- low-density a-InGaZnO$_{4}$ (ρ = 5.53 g/cm³), Zn atom (bonded to 4 O and 1 H; to 4 O without the defect; 1.81 Å from the defect) at an O vacancy holding two H (charge 0; as two H on metals; the missing O was bonded to 3 In and 1 Ga; nearest metals Ga at 1.9 Å, In at 2.3 Å, In at 2.4 Å, In at 2.8 Å and In at 3.6 Å): r²SCAN (remark: such values missed their lab check; a learned potential made the glass; includes a lasting rearrangement of the glass; the sign means little, as η is near 1) ⁶⁷Zn NQCC (C_Q) -6.9 MHz, EFG asymmetry parameter η 0.98